Calculated properties

Within PET-MAD-S 1.6 (machine-learned potential), Pd3Pb4 [R-3m] is found to have a wavenumber of the lowest-lying optical phonon at the Brillouin zone centre (negative if imaginary) of 48.61 cm-1.

rhombohedral Ba2TlVO6 [R-3] was studied in PBEsol, where its wavenumber of the lowest-lying optical phonon at the Brillouin zone centre (negative if imaginary) equals 24.04 cm-1, its ε∞ (isotropic average) equals 7.112 and its zero-frequency electronic refractive index (directional average) equals 2.667.

cubic UV2 [Fd-3m] was studied in LDA, where its wavenumber of the lowest-lying optical phonon at the Brillouin zone centre (negative if imaginary) equals 97.56 cm-1.

Within PET-OMat-S (machine-learned potential), TaRu2RhAl2 [P4mm] is found to have a wavenumber of the lowest-lying optical phonon at the Brillouin zone centre (negative if imaginary) of 94.59 cm-1.

dolomite CaMgC2O6 (under uniaxial strain of +0.8% in the [11-20] direction) was studied in r2SCAN, where its wavenumber of the lowest-lying optical phonon at the Brillouin zone centre (negative if imaginary) equals 151.5 cm-1, its ε∞ (isotropic average) equals 2.656 and its zero-frequency electronic refractive index (directional average) equals 1.630. In the lab, unstrained CaMgC2O6 (dolomite, R-3) shows a refractive index of 1.64 (orientation-averaged, visible, relative to air).

Within PET-OMat-S (machine-learned potential), CdTiPt6 [P4/mmm] is found to have a wavenumber of the lowest-lying optical phonon at the Brillouin zone centre (negative if imaginary) of 72.48 cm-1.

monoclinic K2PdCd2Cl8 [C2/m] was studied in PBEsol, where its wavenumber of the lowest-lying optical phonon at the Brillouin zone centre (negative if imaginary) equals -67.07 cm-1.

Within HSE06, monoclinic InAl2As2Sb [Cm] is found to have a wavenumber of the lowest-lying optical phonon at the Brillouin zone centre (negative if imaginary) of 64.89 cm-1.

Within SevenNet-0 (machine-learned potential), tetragonal Pd4CoNi4 [I4/mmm] is found to have a wavenumber of the lowest-lying optical phonon at the Brillouin zone centre (negative if imaginary) of 95.58 cm-1.

Within PET-OMat-S (machine-learned potential), monoclinic Mg5VO6 [C2/m] is found to have a wavenumber of the lowest-lying optical phonon at the Brillouin zone centre (negative if imaginary) of 248.5 cm-1.

triclinic C8H7BrO2 [P-1] (at 8 GPa) was studied in rVV10, where its wavenumber of the lowest-lying optical phonon at the Brillouin zone centre (negative if imaginary) equals 72.80 cm-1.

orthorhombic FeRhNi4 [Amm2] was studied in PET-OMat-S (machine-learned potential), where its wavenumber of the lowest-lying optical phonon at the Brillouin zone centre (negative if imaginary) equals 144.6 cm-1.

Within EAM (force field), tetragonal WPt4Ag3 [I4/mmm] is found to have a wavenumber of the lowest-lying optical phonon at the Brillouin zone centre (negative if imaginary) of 66.82 cm-1.

rhombohedral Ti2VNi3 [R-3m] was studied in PET-OMat-S (machine-learned potential), where its wavenumber of the lowest-lying optical phonon at the Brillouin zone centre (negative if imaginary) equals 96.08 cm-1.

Within r²SCAN+rVV10, tetragonal CdCoSe2 [P-4m2] (remark: not the ground state) is found to have a wavenumber of the lowest-lying optical phonon at the Brillouin zone centre (negative if imaginary) of 61.29 cm-1.

tetragonal ZnHg4Se2Te3 [I-4m2] was studied in Stillinger-Weber (force field), where its wavenumber of the lowest-lying optical phonon at the Brillouin zone centre (negative if imaginary) equals 30.86 cm-1.

Within PET-OMat-S (machine-learned potential), Mg2Hg5S5Se2 [Cm] is found to have a wavenumber of the lowest-lying optical phonon at the Brillouin zone centre (negative if imaginary) of 20.57 cm-1.

Within SevenNet-0 (machine-learned potential), KAg3ZnC6N6 [P312] is found to have a wavenumber of the lowest-lying optical phonon at the Brillouin zone centre (negative if imaginary) of 28.93 cm-1.

Within r²SCAN+D3(BJ), monoclinic C8H8BrNO2 [P2_1] (at 4 GPa) is found to have a wavenumber of the lowest-lying optical phonon at the Brillouin zone centre (negative if imaginary) of 43.84 cm-1.

Within PBEsol, hexagonal Lu3Zn4Si2 [P-62m] is found to have a wavenumber of the lowest-lying optical phonon at the Brillouin zone centre (negative if imaginary) of 94.61 cm-1.

Within HSE12s, tetragonal BaRu2BiP [I4mm] is found to have a wavenumber of the lowest-lying optical phonon at the Brillouin zone centre (negative if imaginary) of 76.99 cm-1.

orthorhombic Nd2Cu2Cd [Immm] was studied in PET-OMat-S (machine-learned potential), where its wavenumber of the lowest-lying optical phonon at the Brillouin zone centre (negative if imaginary) equals 80.58 cm-1.

Within rVV10, C6Al2Cl10N2Se4 [P-1] is found to have a wavenumber of the lowest-lying optical phonon at the Brillouin zone centre (negative if imaginary) of 33.26 cm-1.

tetragonal Ti4CuNi [P4/mmm] was studied in HSE06, where its wavenumber of the lowest-lying optical phonon at the Brillouin zone centre (negative if imaginary) equals 107.5 cm-1.

NiAuAl4 [P3m1] was studied in PET-OMat-S (machine-learned potential), where its wavenumber of the lowest-lying optical phonon at the Brillouin zone centre (negative if imaginary) equals 60.17 cm-1.

Within PET-OMat-S (machine-learned potential), rhombohedral SrPdBr6 [R-3] is found to have a wavenumber of the lowest-lying optical phonon at the Brillouin zone centre (negative if imaginary) of 44.50 cm-1.

Within PET-MAD-S 1.6 (machine-learned potential), rhombohedral Cd4Mg3S6Se [R3m] is found to have a wavenumber of the lowest-lying optical phonon at the Brillouin zone centre (negative if imaginary) of 24.31 cm-1.

Within rVV10, SnReS4 [P3m1] is found to have a wavenumber of the lowest-lying optical phonon at the Brillouin zone centre (negative if imaginary) of 25.85 cm-1.

Within PET-MAD-S 1.6 (machine-learned potential), tetragonal NbZn2Al [P4/mmm] is found to have a wavenumber of the lowest-lying optical phonon at the Brillouin zone centre (negative if imaginary) of 165.6 cm-1.

InGaMgSe4 [R3m] was studied in PBEsol, where its wavenumber of the lowest-lying optical phonon at the Brillouin zone centre (negative if imaginary) equals 30.99 cm-1.

Within MACE-MPA-0 (machine-learned potential), tetragonal Au2AgSn [P4/mmm] is found to have a wavenumber of the lowest-lying optical phonon at the Brillouin zone centre (negative if imaginary) of 50.39 cm-1.

Within PBEsol, Ag7Bi3 [C2/m] is found to have a wavenumber of the lowest-lying optical phonon at the Brillouin zone centre (negative if imaginary) of 34.91 cm-1.